Simulation summary

gaseous SeMe(NiPr2) (name: (diisopropylamido)(methyl)selenium) was studied in ωB97X-D3(BJ), where its zero-point vibrational energy equals 6.369 eV.
Within ωB97X-D3(BJ), gaseous Ru(CO)(tBu-dad)⁻ (doublet, anion of: carbonyl(1,4-di-tert-butyl-1,4-diazabutadiene)ruthenium) is found to have a zero-point vibrational energy of 8.059 eV.
gaseous Se(OiPr)2⁺ (doublet, cation of: diisopropoxoselenium) was studied in ωB97X-D3(BJ), where its zero-point vibrational energy equals 5.387 eV.
Within ωB97X-D3(BJ), gaseous NbF4(OtBu) (name: (tert-butoxo)tetrafluoroniobium) is found to have a zero-point vibrational energy of 3.693 eV.
gaseous PMe2(tBu)⁺ (doublet, cation of: (tert-butyl)dimethylphosphine) was studied in ωB97X-D3(BJ), where its zero-point vibrational energy equals 5.406 eV.
Within ωB97X-D3(BJ), gaseous SeH(NiPr2)⁻ (doublet, in loosely held pieces, anion of: (diisopropylamido)hydridoselenium) is found to have a zero-point vibrational energy of 5.409 eV.
Within ωB97X-D3(BJ), gaseous RuH(iPr-amd)(CO)2 (name: dicarbonyl(N,N'-diisopropylacetamidinato)hydridoruthenium) is found to have a zero-point vibrational energy of 7.435 eV.
gaseous CoF(iPr-amd)⁺ (quintet, cation of: (N,N'-diisopropylacetamidinato)fluorocobalt) was studied in ωB97X-D3(BJ) (remark: a ground state's spin is unsure), where its zero-point vibrational energy equals 6.719 eV.